At the HSE06, of the electrons alone, at long wavelengths level, monoclinic Hf₇O₁₀F₈ in Pc shows a refractive index anisotropy (Δn) of 0.179 and an index of refraction (n) of 1.762. According to r2SCAN, of the electrons alone, at long wavelengths, cubic IrNaS₂ in Fd-3m has a refractive index anisotropy (Δn) of 0.000 and an index of refraction (n) of 2.971. According to r2SCAN, of the electrons alone, at long wavelengths, BiBr3 in R-3 has a refractive index anisotropy (Δn) of 0.244 and an index of refraction (n) of 2.145. According to HSE06, of the electrons alone, at long wavelengths, orthorhombic CsClF₄ in Cmmm has a refractive index anisotropy (Δn) of 0.217 and an index of refraction (n) of 1.483. At the r2SCAN, of the electrons alone, at long wavelengths level, Y2O2(C4O4) in C2/m shows a refractive index anisotropy (Δn) of 0.350 and an index of refraction (n) of 1.849. At the r2SCAN, of the electrons alone, at long wavelengths level, orthorhombic ordered Na₀.₅Li₀.₅I in Pmc2₁ shows a refractive index anisotropy (Δn) of 0.012 and an index of refraction (n) of 1.668. At the r2SCAN, of the electrons alone, at long wavelengths level, HfClF3 in P-1 shows a refractive index anisotropy (Δn) of 0.137 and an index of refraction (n) of 1.624. At the r2SCAN, of the electrons alone level, monoclinic antimony phosphate in P2₁/m shows a refractive index anisotropy (Δn) of 0.165 and an index of refraction (n) of 1.872. According to r2SCAN, of the electrons alone, PbIBr in Pnma has a refractive index anisotropy (Δn) of 0.207 and an index of refraction (n) of 2.540. According to r2SCAN, of the electrons alone, at long wavelengths, LiF in Fm-3m has a refractive index anisotropy (Δn) of 0.000 and an index of refraction (n) of 1.413. When it is measured, the refractive index is 1.392 (single crystal, average index). According to r2SCAN, of the electrons alone, at long wavelengths, monoclinic dipotassium molybdate in C2/m has a refractive index anisotropy (Δn) of 0.011 and an index of refraction (n) of 1.626. According to r2SCAN, of the electrons alone, at long wavelengths, tetragonal GaAg₂BSe₄ in I-4 has a refractive index anisotropy (Δn) of 0.073 and an index of refraction (n) of 2.824. According to r2SCAN, of the electrons alone, at long wavelengths, MoO3·H2O in Cmc21 has a refractive index anisotropy (Δn) of 0.497 and an index of refraction (n) of 2.069. At the HSE06, of the electrons alone, at long wavelengths level, dolomite-type barium titanium borate shows a refractive index anisotropy (Δn) of 0.185 and an index of refraction (n) of 1.875. At the r2SCAN, of the electrons alone, at long wavelengths level, zircon-type yttrium orthovanadate shows a refractive index anisotropy (Δn) of 0.187 and an index of refraction (n) of 1.994. Experimentally, it has a size of the birefringence of 0.2225 (single crystal, at 633 nm, 298 K) and a refractive index of 1.98 (zircon type, at 589 nm, synthetic). According to r2SCAN, of the electrons alone, monoclinic K₃F₇ in C2/m has a refractive index anisotropy (Δn) of 0.631 and an index of refraction (n) of 1.607. According to r2SCAN, of the electrons alone, at long wavelengths, TlAgSe in Pnma has a refractive index anisotropy (Δn) of 0.269 and an index of refraction (n) of 3.685. According to r2SCAN, of the electrons alone, at long wavelengths, Mg3BiN in Pm-3m has a refractive index anisotropy (Δn) of 0.000 and an index of refraction (n) of 3.441. At the r2SCAN, of the electrons alone, at long wavelengths level, tetragonal Sr₄Sb₂O in I4mm shows a refractive index anisotropy (Δn) of 0.089 and an index of refraction (n) of 2.679. At the r2SCAN, of the electrons alone, at long wavelengths level, orthorhombic ZnIBr₃ in Fddd shows a refractive index anisotropy (Δn) of 0.743 and an index of refraction (n) of 2.050. At the r2SCAN, of the electrons alone level, rhombohedral ScLiSe₂ in R-3m shows a refractive index anisotropy (Δn) of 0.384 and an index of refraction (n) of 2.678. According to r2SCAN, of the electrons alone, trigonal bismuth tellurobromide in P3m1 has a refractive index anisotropy (Δn) of 0.817 and an index of refraction (n) of 2.992. At the HSE06, of the electrons alone, at long wavelengths level, trigonal strontium metaniobate in P-3 shows a refractive index anisotropy (Δn) of 0.326 and an index of refraction (n) of 1.929. According to r2SCAN, of the electrons alone, at long wavelengths, delafossite CuScO2 in R-3m has a refractive index anisotropy (Δn) of 0.192 and an index of refraction (n) of 2.352.